First-principles data

Compound, Symmetry, Method, ΔEf [eV atom⁻¹]
Tl3GeTe3, R-3, optB88-vdW, -0.13
sodium strontium indium oxide (NaSr6In2O6), "I4/mmm, tetragonal", r²SCAN, -2.35
chromium vanadate, "C2/m, monoclinic", r²SCAN+U, -2.33
Sb2AsSe, "Cm, monoclinic", r²SCAN+rVV10, -0.01
Cu2CdSiS4, "Pmc21, orthorhombic", HSE06, -0.66
ordered Hf0.5Zr0.5SeS2, "Pm, monoclinic", r²SCAN+rVV10, -1.36
nickel palladium sulfide (NiPdS3), "P-1, triclinic", r²SCAN+rVV10, -0.26
potassium tin oxide (K2Sn2O3), "R32, rhombohedral", r²SCAN+rVV10, -1.63